[scalar-relativistic r2SCAN] single gas-phase pair of neutral Be and Tl atoms, in the lowest electronic state located: energy of the second-lowest electron configuration found relative to the lowest at r = 0.8 Å = 0.87 eV, energy of the second-lowest electron configuration found relative to the lowest at r = 0.9 Å = 0.93 eV, energy of the second-lowest electron configuration found relative to the lowest at r = 1.4 Å = 0.96 eV, energy of the second-lowest electron configuration found relative to the lowest at r = 1.5 Å = 0.78 eV, energy of the second-lowest electron configuration found relative to the lowest at r = 1.6 Å = 0.57 eV, energy of the second-lowest electron configuration found relative to the lowest at r = 1.8 Å = 0.12 eV
[scalar-relativistic r2SCAN] single gas-phase pair of neutral Ge and Hf atoms, in the lowest electronic state located: energy of the second-lowest electron configuration found relative to the lowest at r = 1.1 Å = 0.30 eV, energy of the second-lowest electron configuration found relative to the lowest at r = 1.2 Å = 0.24 eV, energy of the second-lowest electron configuration found relative to the lowest at r = 1.3 Å = 0.12 eV, energy of the second-lowest electron configuration found relative to the lowest at r = 1.4 Å = 0.04 eV, energy of the second-lowest electron configuration found relative to the lowest at r = 1.5 Å = 0.22 eV, energy of the second-lowest electron configuration found relative to the lowest at r = 1.6 Å = 0.27 eV
[scalar-relativistic r2SCAN] single gas-phase pair of neutral Mg and Ni atoms, in the lowest electronic state located: energy of the second-lowest electron configuration found relative to the lowest at r = 2 Å = 0.44 eV, energy of the second-lowest electron configuration found relative to the lowest at r = 2.2 Å = 0.34 eV
[scalar-relativistic r2SCAN] single gas-phase pair of neutral He and Fe atoms, in the lowest electronic state located: energy of the second-lowest electron configuration found relative to the lowest at r = 1.5 Å = 0.06 eV, energy of the second-lowest electron configuration found relative to the lowest at r = 1.6 Å = 0.01 eV, energy of the second-lowest electron configuration found relative to the lowest at r = 1.8 Å = 0.06 eV, energy of the second-lowest electron configuration found relative to the lowest at r = 2 Å = 0.10 eV, energy of the second-lowest electron configuration found relative to the lowest at r = 2.2 Å = 0.11 eV, energy of the second-lowest electron configuration found relative to the lowest at r = 2.4 Å = 0.12 eV
[scalar-relativistic r2SCAN] single gas-phase pair of neutral W and Pb atoms, in the lowest electronic state located: energy of the second-lowest electron configuration found relative to the lowest at r = 0.45 Å = 0.44 eV, energy of the second-lowest electron configuration found relative to the lowest at r = 0.9 Å = 0.88 eV, energy of the second-lowest electron configuration found relative to the lowest at r = 1 Å = 0.60 eV, energy of the second-lowest electron configuration found relative to the lowest at r = 1.1 Å = 0.34 eV, energy of the second-lowest electron configuration found relative to the lowest at r = 1.2 Å = 0.04 eV, energy of the second-lowest electron configuration found relative to the lowest at r = 1.3 Å = 0.84 eV
[scalar-relativistic r2SCAN] single gas-phase pair of neutral Sr and Sn atoms, in the lowest electronic state located: energy of the second-lowest electron configuration found relative to the lowest at r = 1.8 Å = 0.72 eV, energy of the second-lowest electron configuration found relative to the lowest at r = 2 Å = 0.32 eV, energy of the second-lowest electron configuration found relative to the lowest at r = 2.2 Å = 0.21 eV, energy of the second-lowest electron configuration found relative to the lowest at r = 2.4 Å = 0.06 eV, energy of the second-lowest electron configuration found relative to the lowest at r = 2.6 Å = 0.38 eV, energy of the second-lowest electron configuration found relative to the lowest at r = 2.8 Å = 0.39 eV
[scalar-relativistic r2SCAN] single gas-phase pair of neutral Cr and Fe atoms, in the lowest electronic state located: energy of the second-lowest electron configuration found relative to the lowest at r = 0.2 Å = 0.05 eV, energy of the second-lowest electron configuration found relative to the lowest at r = 0.25 Å = 0.79 eV, energy of the second-lowest electron configuration found relative to the lowest at r = 0.6 Å = 0.96 eV, energy of the second-lowest electron configuration found relative to the lowest at r = 0.7 Å = 0.78 eV, energy of the second-lowest electron configuration found relative to the lowest at r = 0.8 Å = 0.13 eV, energy of the second-lowest electron configuration found relative to the lowest at r = 0.9 Å = 0.05 eV
[scalar-relativistic r2SCAN] an isolated pair of neutral S and Ru atoms, lowest electronic state found: energy of the second-lowest electron configuration found relative to the lowest at r = 1.3 Å = 0.21 eV, energy of the second-lowest electron configuration found relative to the lowest at r = 1.4 Å = 0.33 eV, energy of the second-lowest electron configuration found relative to the lowest at r = 1.5 Å = 0.22 eV, energy of the second-lowest electron configuration found relative to the lowest at r = 1.6 Å = 0.11 eV, energy of the second-lowest electron configuration found relative to the lowest at r = 1.8 Å = 0.53 eV, energy of the second-lowest electron configuration found relative to the lowest at r = 2 Å = 0.83 eV